Calculated properties

An inhibitor layer of butanoic acid (bound by nPrCOOH → C4H7O2* + ½ H2) on bare (111) face of copper (1.48 nm² surface unit cell) was studied in r²SCAN+rVV10 (remark: this method missed its lab check on layers' densities and losses), where its maximum coverage before sites run out or added molecules gain over 0.6 eV less than the first equals 6.1 molecules per nm².
Within rev-vdW-DF2//r²SCAN+rVV10, an inhibitor layer of isopropanol (bound by iPrOH + OH* → C3H7O* + H2O) on amorphous Al2O3 surface with an OH density of 7.2 nm⁻² (1.11 nm² surface unit cell) (remark: r2SCAN+rVV10 missed its lab check on layers' densities and losses; one patch of a glass that a learned potential made; the slab has a lower form) is found to have a maximum coverage before sites run out or added molecules gain over 0.6 eV less than the first of 3.6 molecules per nm².
An inhibitor layer of aniline (bound by aniline → aniline*) on a-HfO2 surface covered with fluorine at 6.7 atoms/nm² (1.19 nm² surface unit cell) was studied in r²SCAN+rVV10 (remark: this method missed its lab check on layers' densities and losses; one patch of a glass that a learned potential made; the slab has a lower form), where its maximum coverage before sites run out or added molecules gain over 0.5 eV less than the first equals 3.3 molecules per nm².
Within ωB97M-V//r²SCAN+rVV10, an inhibitor layer of butyl(dimethylamino)dimethylsilane (bound by SiMe2(nBu)(NMe2) + H* → SiC6H15* + C2H7N) on amorphous SiO2 surface with an OH density of 4.1 nm⁻² (1.45 nm² surface unit cell) (remark: r2SCAN+rVV10 missed its lab check on layers' densities and losses; one patch of a glass that a learned potential made; the slab has a lower form) is found to have a maximum coverage before sites run out or added molecules gain over 0.6 eV less than the first of 2.8 molecules per nm².
Within r²SCAN+rVV10, an inhibitor layer of butylsilane (bound by SiH3(nBu) → SiC4H10* + H2) on bare (0001) face of ruthenium (1.57 nm² surface unit cell) (remark: this method missed its lab check on layers' densities and losses; some protons have moved) is found to have a maximum coverage before sites run out or added molecules gain over 2.0 eV less than the first of 6.3 molecules per nm².
Within optB88-vdW//r²SCAN+rVV10, an inhibitor layer of thiophene (bound by thiophene → C4H4S*) on bare (110) face of molybdenum (1.54 nm² surface unit cell) (remark: r2SCAN+rVV10 missed its lab check on layers' densities and losses; a denser layer of further products may form) is found to have a maximum coverage before sites run out or added molecules gain over 2.0 eV less than the first of 2.6 molecules per nm².
Within rev-vdW-DF2//r²SCAN+rVV10, an inhibitor layer of aniline (bound by aniline → aniline*) on bare (111) face of platinum (1.67 nm² surface unit cell) (remark: r2SCAN+rVV10 missed its lab check on layers' densities and losses) is found to have a maximum coverage before sites run out or added molecules gain over 1.0 eV less than the first of 1.8 molecules per nm².
An inhibitor layer of hexafluoroacetylacetone (enol) (bound by Hhfac → C5HO2F6* + ½ H2) on bare (110) face of tungsten (1.48 nm² surface unit cell) was studied in RPBE//r²SCAN+rVV10 (remark: r2SCAN+rVV10 missed its lab check on layers' densities and losses), where its maximum coverage before sites run out or added molecules gain over 2.0 eV less than the first equals 2.0 molecules per nm².
Within HSE06-D3(BJ)//r²SCAN+rVV10, an inhibitor layer of 3-hexyne (bound by hexyne + H* → C6H11*) on monoclinic ZrO2(-111), hydroxylated (4.5 bridging OH per nm²) (1.33 nm² surface unit cell) (remark: r2SCAN+rVV10 missed its lab check on layers' densities and losses; sensitive to the site; this layer may not form) is found to have a maximum coverage before sites run out or added molecules gain over 0.5 eV less than the first of 3.0 molecules per nm².